DFT results

DFT (PBEsol) run on AgAuAl2S4 in I-4 (remark: doubtful: the cell and its end members may not have kept one structure) finished: energy of mixing from AgAlS2 and AuAlS2 in the I-42d structure = -0.613 meV/atom